Calculated properties

Nb2VAu [P4/mmm], (110) surface, 11.4 Å film
functional: MGGAC
remark: doubtful
density of states within about 0.2 eV of the Fermi level: 0.873 states/eV per atom